DFT results

tetragonal Ru3Ti2Zr (P4/mmm) was studied in PET-OMAD-S (machine-learned potential), where its volume equals 15.0 Å3/atom.